Calculated properties

- H-terminated Si(110) (apart from the reaction site), band of the bend of SiH bonded to three Si (4 modes per cell) at the reacting site before the step Cl* + H* → HCl(g) (at two bonded surface atoms (Ge-Cl and Ge-H)), lateral cell size 1.3 nm²: r2SCAN+rVV10 (remark: not checked against measurements; this method's intensities are noisy on Si and Ge, and weak ones by twofold or more) absolute IR intensity A per cell (E-field perpendicular to the surface) 1.3 km/mol
- NH₂-terminated α-cristobalite SiO₂(101) (4.9 NH₂/nm²), band of the antisymmetric deformation of CH3 bonded to Si (6 modes per cell) at the reacting site after the step N-H* + SiMe3(NMe2) → N-SiMe3* + HNMe2, lateral cell size 1.6 nm²: GGA-PBEsol (remark: not checked against measurements; one of several forms of this termination; the product may have lower forms) absolute IR intensity A per cell (E-field perpendicular to the surface) 4.6 km/mol
- β-Si3N4(0001) with 6.0 NH2 and 6.0 NH per nm², band of the bend of CH bonded to two C and Hf (mixed with the C-C stretch of CH bonded to two C and Hf; the 3rd highest in wavenumber of 5 such; 2 modes per cell) at the reacting site after the step N-H* + HfCp(NMe2)3 → N-Hf(C5H5)(NMe2)2* + HNMe2, 1.5 nm² cell: GGA-PBEsol (remark: not checked against measurements; the product may have lower forms; rough, from few k-points) integrated IR absorption intensity per cell, summed over both in-plane polarisations 43 km/mol